[r2SCAN+rVV10] LuRb2CsTe3 (space group C2/m, #12): calculated lowest direct bandgap = 2.51 eV, calculated band-gap energy (incl. SOC) = 2.38 eV
[hybrid DFT (HSE06)] Ca4SbAsBr2 (space group P2/m, #10): calculated lowest direct bandgap = 1.63 eV, calculated band-gap energy (incl. SOC) = 1.54 eV, calculated smallest same-k valence-to-conduction gap with SOC = 1.54 eV
[hybrid DFT (HSE06)] C20H14Br2 (space group P21/c, #14): calculated lowest direct bandgap = 3.12 eV, calculated band-gap energy (incl. SOC) = 3.11 eV
[hybrid DFT (HSE06)] Ba3GeO5 (space group P4/ncc, #130): calculated lowest direct bandgap = 4.68 eV, calculated band-gap energy (incl. SOC) = 4.66 eV
[hybrid DFT (HSE06)] 3C-SiC (space group F-43m, #216): calculated lowest direct bandgap = 5.72 eV, calculated band-gap energy (incl. SOC) = 2.23 eV [measured: smallest direct gap = 6.0 eV (3C, 298 K), band gap = 2.39 eV (3C, 298 K)]
[hybrid DFT (HSE06)] ordered Ba0.5Sr1.5NH (space group Cm, #8): calculated lowest direct bandgap = 2.55 eV, calculated band-gap energy (incl. SOC) = 2.45 eV
[hybrid DFT (HSE06)] NbRuRhO6 (space group P-31c, #163): calculated lowest direct bandgap = 1.30 eV
[DFT (r2SCAN)] AmAg6F12 (space group P-1, #2): calculated lowest direct bandgap = 0.38 eV, calculated band-gap energy (incl. SOC) = 0.35 eV
[hybrid DFT (HSE06)] C3H9AlCl2OSi (space group P21/c, #14): calculated lowest direct bandgap = 6.93 eV, calculated band-gap energy (incl. SOC) = 6.93 eV
[hybrid DFT (HSE06)] UK2I2Cl4 (space group C2/m, #12): calculated lowest direct bandgap = 2.89 eV
[hybrid DFT (HSE06)] RuHgCsBr6 (space group C2, #5): calculated lowest direct bandgap = 1.79 eV
[hybrid DFT (HSE06)] ZrPuLiSe4 (space group Imma, #74): calculated lowest direct bandgap = 0.98 eV
[hybrid DFT (HSE06)] CaYbSbI (space group R3m): calculated lowest direct bandgap = 1.70 eV, calculated band-gap energy (incl. SOC) = 1.05 eV, calculated smallest same-k valence-to-conduction gap with SOC = 1.21 eV
[hybrid DFT (HSE06)] K3In3SnBr8 (space group R-3m): calculated lowest direct bandgap = 3.37 eV, calculated band-gap energy (incl. SOC) = 3.23 eV, calculated smallest same-k valence-to-conduction gap with SOC = 3.32 eV
[hybrid DFT (HSE06)] RbH2PO3 (space group P21/c): calculated lowest direct bandgap = 8.13 eV, calculated band-gap energy (incl. SOC) = 8.10 eV
[hybrid DFT (HSE06)] MoCoSr2O6 (space group Fm-3m, #225): calculated lowest direct bandgap = 2.49 eV
[hybrid DFT (HSE06)] ErAgTe2 (space group P-421m) (remark: 4f levels left out): calculated lowest direct bandgap = 1.45 eV, calculated band-gap energy (incl. SOC) = 1.34 eV, calculated smallest same-k valence-to-conduction gap with SOC = 1.38 eV
[DFT (r2SCAN)] UAuNaS3 (space group Cmcm, #63): calculated lowest direct bandgap = 0.77 eV, calculated band-gap energy (incl. SOC) = 0.65 eV
[hybrid DFT (HSE06)] LaYCu2O2Se2 (space group P4mm): calculated lowest direct bandgap = 2.36 eV, calculated band-gap energy (incl. SOC) = 2.30 eV
[hybrid DFT (HSE06)] CuRe2O8·4H2O (space group P-1, #2): calculated lowest direct bandgap = 4.80 eV, calculated band-gap energy (incl. SOC) = 4.75 eV
[hybrid DFT (HSE06)] HfCaTeO6 (space group P-31c, #163): calculated lowest direct bandgap = 5.06 eV, calculated band-gap energy (incl. SOC) = 4.99 eV, calculated smallest same-k valence-to-conduction gap with SOC = 5.04 eV
[hybrid DFT (HSE06)] Cs4CuGe2O7 (space group P-1): calculated lowest direct bandgap = 3.89 eV
[hybrid DFT (HSE06)] KHgRu2O8 (space group P-1): calculated lowest direct bandgap = 0.62 eV
[hybrid DFT (HSE06)] C8H11ClN4S (space group P-1, #2): calculated lowest direct bandgap = 3.93 eV, calculated band-gap energy (incl. SOC) = 3.84 eV